Simulation summary

orthorhombic Sc₁₂Ni₅Bi [Immm] was studied in r2SCAN meta-GGA, where its states at the Fermi level per eV per atom of its element (Sc 3d) equals 0.81, its states at the Fermi level per eV per atom of its element (Ni 3d) equals 0.36, its states at the Fermi level per eV per atom of its element (Bi 6s) equals 0.010 and its states at the Fermi level per eV per atom of its element (Bi 6p) equals 0.13.
tetragonal Y₄Rh₃Zn [P4/mmm] was studied in r2SCAN meta-GGA, where its interband ε2 (0.5 eV) equals 59, its interband ε2 (0.75 eV) equals 40, its interband ε2 (1 eV) equals 29, its interband ε2 (1.25 eV) equals 17, its interband ε2 (1.5 eV) equals 11 and its interband ε2 (2 eV) equals 8.2.
Within r2SCAN+U, tetragonal SrNiCmO₄ [I4mm] is found to have a theoretical whole band gap of the insulating spin of 2.63 eV.
Within r2SCAN meta-GGA, Li2AmN2 [P-3m1] is found to have a nearest neighbours (Li–N) of 2.07 Å and a nearest neighbours (Am–N) of 2.36 Å.
CaY2HfP4 [P2/m] was studied in r2SCAN meta-GGA, where its elastic constant (C44) equals 75.6 GPa, its elastic constant (C55) equals 76.7 GPa, its elastic constant (C66) equals 64.2 GPa, its elastic constant (C15) equals -22.1 GPa, its elastic constant (C25) equals 20.1 GPa and its elastic constant (C35) equals -2.8 GPa.
tetragonal Nb₂Sn [I4/mmm] was studied in r2SCAN meta-GGA, where its states at Fermi level with spin-orbit coupling equals 0.42 per eV per atom.
Within r2SCAN meta-GGA, Sr2Pt2Zn [C2/c] is found to have a mean Bader charge (Sr) of 1.33 e, a mean Bader charge (Pt) of -1.34 e and a mean Bader charge (Zn) of 0.02 e.
monoclinic C₁₀H₁₀Ag₃N₃O₁₂S₂ [Pc] was studied in r2SCAN+rVV10, where its electrons per atom (filled shells, N 2p) equals 2.7, its band centre from the valence band top (filled shells, N 2p) equals -6.89 eV, its electrons per atom (filled shells, H 1s) equals 0.5, its band centre from the valence band top (filled shells, H 1s) equals -6.93 eV, its electrons per atom (filled shells, S 3p) equals 1.3 and its band centre from the valence band top (filled shells, S 3p) equals -7.24 eV.
ZrWRh6 [P4/mmm] was studied in r2SCAN meta-GGA, where its wavelength (dip in reflectance) equals 480 nm and its reflectance (dip in reflectance) equals 62 %.
Within r2SCAN+rVV10, monoclinic Cs₂BaUSe₄ [P2/m] is found to have a field gradient Vzz (Ba) of -7.92 ×10²¹ V/m², a field gradient's asymmetry (Ba) of 0.94, a quadrupole coupling size (Ba) of 45.2 MHz and a highest NQR line (Ba) of 25.7 MHz.
tetragonal Sc₃ZrBi₂ [P4̄m2] was studied in r2SCAN meta-GGA (remark: metallic, and in good metals electrons carry most of the heat), where its bulk over shear modulus equals 2.07, its longitudinal sound speed equals 4.11 km/s, its transverse sound speed equals 2.23 km/s, its mean sound speed equals 2.48 km/s, its Debye temperature equals 255 K and its minimum lattice thermal conductivity equals 0.56 W/(m K).
Within r2SCAN+rVV10, cubic La₃AlO [Pm3̄m] is found to have a shear modulus of 42.3 GPa, a Young's modulus of 106 GPa, a Poisson ratio of 0.26, a density of 6.04 g/cm³, a hydrostatic bulk modulus of 73.0 GPa and a universal anisotropy index of 0.06.
Sr2Ir3PdSn4 [P-4m2] was studied in r2SCAN meta-GGA, where its quadrupole coupling size (Pd) equals 137 MHz and its highest NQR line (Pd) equals 41.2 MHz.
Within r2SCAN+U+rVV10, monoclinic CrH₂P₃O₁₀·2H₂O [P2/c] is found to have a hole mass within layers of 4.0 m_e, a hole density of states mass of 4.7 m_e, an effective density of valence states at 300 K of 2.6e+20 per cm³, a distance to the next valence band of its spin of 0.00 eV and a distance to the valence top of the other spin of 1.14 eV.
Within r2SCAN meta-GGA, tetragonal MnAu₆Al [I4/mmm] is found to have a quadrupole coupling size (Al) of 1.57 MHz and a highest NQR line (Al) of 0.470 MHz.
NdCu2Ge2 [I4/mmm] was studied in r2SCAN meta-GGA, where its states at the Fermi level equals 0.24 per eV per atom.